Simulation summary

According to PET-MAD-S 1.6 (machine-learned potential), HfRu2B2 in I4/mmm (at 12 GPa) has an average volume per atom of 12 Å³/atom.